{"formula": "amorphous SiO2 with 4.1 OH per nm²", "case": "bis(2,4-dimethylpentadienyl)ruthenium adsorbed on a full inhibitor layer of (dimethylamino)trimethylsilane (bound by SiMe3(NMe2) + H* → SiC3H9* + C2H7N; 2.8 per nm²), less one molecule per cell,, 1.45 nm² cell, gas at 10 Pa", "xc": "transition-state theory on r2SCAN+rVV10", "remark": "not checked against measurements; one patch of a glass that a learned potential made; the slab has a lower form; with estimated vibrations", "log10 of the equilibrium fractional coverage by the intact molecule, ignoring reactions (250 °C)": -8.7}
{"formula": "clean copper (111) surface", "case": "SiH4 adsorbed, 0.88 nm² cell, gas at 10 Pa", "xc": "transition-state theory on r2SCAN+rVV10", "log10 of the equilibrium fractional coverage by the intact molecule, ignoring reactions (250 °C)": -5.4}
{"formula": "amorphous Al2O3 with 7.2 OH per nm²", "case": "H2 adsorbed on a full inhibitor layer of chlorotrimethylsilane (bound by SiMe3Cl + H* → SiC3H9* + HCl; 2.7 per nm²), 1.11 nm² cell, gas at 10 Pa", "xc": "transition-state theory on r2SCAN+rVV10", "remark": "this method missed its lab check on layers' densities and losses; one patch of a glass that a learned potential made; the slab has a lower form", "log10 of the equilibrium fractional coverage by the intact molecule, ignoring reactions (250 °C)": -9.1}
{"formula": "amorphous Si3N4 slab terminated by F (4.3 per nm²) and NH (4.3 per nm²)", "case": "tetrakis(dimethylamido)hafnium adsorbed, 1.16 nm² cell, gas at 10 Pa", "xc": "transition-state theory on optB88-vdW//r2SCAN+rVV10", "remark": "not checked against measurements; one patch of a glass that a learned potential made; the slab has a lower form", "log10 of the equilibrium fractional coverage by the intact molecule, ignoring reactions (250 °C)": -4.9}
{"formula": "amorphous Si2N2O with 1.7 NH2, 3.4 OH and 3.4 NH per nm²", "case": "MoCl5 adsorbed on a full inhibitor layer of (dimethylamino)trimethylsilane (bound by SiMe3(NMe2) + H* → SiC3H9* + C2H7N; 2.5 per nm²), less one molecule per cell,, 1.18 nm² cell, gas at 10 Pa", "xc": "transition-state theory on optB88-vdW//r2SCAN+rVV10", "remark": "not checked against measurements; one patch of a glass that a learned potential made; the slab has a lower form; with estimated vibrations", "log10 of the equilibrium fractional coverage by the intact molecule, ignoring reactions (400 °C)": -6.8}
{"formula": "bare TiN(100)", "case": "tricarbonyl(trimethylenemethane)ruthenium adsorbed on a full inhibitor layer of ethanethiol (bound by EtSH → C2H5S* + ½ H2; 5.0 per nm²), less one molecule per cell,, 1.78 nm² cell, gas at 10 Pa", "xc": "transition-state theory on r2SCAN+rVV10", "remark": "not checked against measurements; with estimated vibrations", "log10 of the equilibrium fractional coverage by the intact molecule, ignoring reactions (250 °C)": -4.9}
{"formula": "bare Mo(110)", "case": "MoCl5 adsorbed on a full inhibitor layer of butanal (bound by butanal → C4H7O* + ½ H2; 5.9 per nm²), less one molecule per cell,, 1.54 nm² cell, gas at 10 Pa", "xc": "transition-state theory on optB88-vdW//r2SCAN+rVV10", "remark": "not checked against measurements; each molecule is taken to wait as the bound ion; the adsorbed precursor is ionized, so this holds only at about one per cell; with estimated vibrations", "log10 of the equilibrium fractional coverage by the intact molecule, ignoring reactions (400 °C)": -1.4}
{"formula": "amorphous HfO2 film surface with an areal OH density of 6.7/nm²", "case": "H2O adsorbed on a full inhibitor layer of (diethylamino)trimethylsilane (bound by SiMe3(NEt2) + H* → SiC3H9* + C4H11N; 2.5 per nm²), 1.19 nm² cell, gas at 10 Pa", "xc": "transition-state theory on rev-vdW-DF2//r2SCAN+rVV10", "remark": "r2SCAN+rVV10 missed its lab check on layers' densities and losses; one patch of a glass that a learned potential made", "log10 of the equilibrium fractional coverage by the intact molecule, ignoring reactions (250 °C)": -4.6}
{"formula": "clean ruthenium (0001) surface", "case": "(benzene)(1,3-cyclohexadiene)ruthenium adsorbed on a full inhibitor layer of aniline (bound by aniline → C6H6N* + ½ H2; 1.9 per nm²), 1.57 nm² cell, gas at 10 Pa", "xc": "transition-state theory on r2SCAN+rVV10", "remark": "not checked against measurements; with estimated vibrations", "log10 of the equilibrium fractional coverage by the intact molecule, ignoring reactions (250 °C)": -4.6}
{"formula": "Cl/Si(100)-(2×1) at one Cl per dimer atom", "case": "Mo(CO)6 adsorbed, 1.18 nm² cell, gas at 10 Pa", "xc": "transition-state theory on r2SCAN+rVV10", "remark": "not checked against measurements", "log10 of the equilibrium fractional coverage by the intact molecule, ignoring reactions (250 °C)": -10.1}
{"formula": "amorphous TiO2 with 4.1 OH per nm²", "case": "HfCl4 adsorbed on a full inhibitor layer of aniline (bound by aniline + OH* → C6H6N* + H2O; 2.7 per nm²), less one molecule per cell,, 1.46 nm² cell, gas at 10 Pa", "xc": "transition-state theory on HSE06-D3(BJ)//r2SCAN+rVV10", "remark": "not checked against measurements; one patch of a glass that a learned potential made; with estimated vibrations", "log10 of the equilibrium fractional coverage by the intact molecule, ignoring reactions (250 °C)": 0.0}
{"formula": "clean tungsten (110) surface", "case": "methoxo(methyl)bis(methylcyclopentadienyl)hafnium adsorbed on a full inhibitor layer of butanethiol (bound by BuSH → C4H9* + S* + ½ H2; 2.7 per nm²), less one molecule per cell,, 1.48 nm² cell, gas at 10 Pa", "xc": "transition-state theory on r2SCAN+rVV10", "remark": "not checked against measurements; with estimated vibrations", "log10 of the equilibrium fractional coverage by the intact molecule, ignoring reactions (250 °C)": -5.0}
{"formula": "cobalt (0001) with 100% of its fcc hollows filled by adsorbed H", "case": "butanethiol adsorbed, 0.84 nm² cell, gas at 10 Pa", "xc": "transition-state theory on rev-vdW-DF2//r2SCAN+rVV10", "remark": "not checked against measurements", "log10 of the equilibrium fractional coverage by the intact molecule, ignoring reactions (250 °C)": -8.1}
{"formula": "GaN(0001), with OH on three in four of the top Ga atoms and H2O on the rest", "case": "aniline adsorbed, 1.05 nm² cell, gas at 10 Pa", "xc": "transition-state theory on r2SCAN+rVV10", "remark": "not checked against measurements; the polar slab has an unscreened field; the slab has a lower form", "log10 of the equilibrium fractional coverage by the intact molecule, ignoring reactions (250 °C)": -6.9}